Computed values

With r2SCAN, we obtain for NiPt9Al2 (space group P4/mmm) a ρ of 17.7 g/cc.

Calculations on Ti6PdGaN2 (space group Fm-3m) with r2SCAN yield a ρ of 5.95 g/cc.

Calculations on Ba2BiZrO6 (space group P-1) with r2SCAN yield a ρ of 7.08 g/cc.

With r2SCAN, we obtain for AuPF6 (space group Fm-3m) (remark: elastically unstable) a ρ of 4.02 g/cc.

With r2SCAN+rVV10, we obtain for Ge3TeSe2 (space group Cmc21) (remark: elastically unstable) a ρ of 4.54 g/cc.

Calculations on ScNbGa (space group P4/nmm) with r2SCAN (remark: elastically unstable) yield a ρ of 5.93 g/cc.

With r2SCAN, we obtain for Sr2PdAu3As4 (space group P-4m2) a ρ of 8.99 g/cc.

Calculations on BaSn2Ge2 (space group I4/mmm) with r2SCAN (remark: elastically unstable) yield a ρ of 6.04 g/cc.

With r2SCAN+U, we obtain for Cs2U(PO4)2 (space group P-3m1) a ρ of 4.33 g/cc.

With r2SCAN, we obtain for GaMo4Se8 (space group Imm2) a ρ of 6.69 g/cc.

With r2SCAN, we obtain for Ba2Cu3AuSb4 (space group P-4m2) a ρ of 7.82 g/cc.

With r2SCAN+U, we obtain for Sr2TiMoO6 (space group C2/m) a ρ of 5.55 g/cc.

Calculations on Ba5Sn2 (space group C2/c) with r2SCAN yield a ρ of 4.60 g/cc.

Calculations on Ag2Sn (space group I4/mmm) with r2SCAN (remark: elastically unstable) yield a ρ of 9.29 g/cc.

With r2SCAN, we obtain for NbFe4Co (space group F-43m) a ρ of 8.24 g/cc.

Calculations on ScAuP2 (space group P4/nmm) with r2SCAN yield a ρ of 7.37 g/cc.